formula & symmetry & case & method & result \\
\hline
BaAl₂AuZn & #107 & - & r²SCAN & formation energy from the elements -0.47 eV per atom \\
B2 TiRu & #221 & -4.5% uniaxial strain along [111] & HSE & average DOS within approximately ±0.2 eV of the Fermi level 0.164 states/eV per atom; mean Fermi speed 8.447 10⁵ m/s; E_strain 29.64 meV per atom; uniaxial stress (+ tensile, − compressive) -15.50 GPa \\
La₃AuGa₂ & #123 & -2.25% biaxial strain in the (001) plane & PET-OMat-S (machine-learned potential) & atomic volume 26.5 A^3/atom \\
BeAu2SiTe4 & I-4 & - & HSE & calculated minimum direct energy gap 1.001 eV \\